Compound & Theory & Remark & Transition level above valence band (+2/+1) [eV] & Transition level below conduction band (+2/+1) [eV] & Transition level relative to the vacuum level (+2/+1) [eV] \\
\hline
vacancy of S in unsupported monolayer GeS in the puckered phase & dielectric-dependent range-separated hybrid r2SCAN & the defect holds the carrier little better than the perfect sheet does; an unsure charge correction; such values missed their lab check & 0.01 & 3.45 & -6.13 \\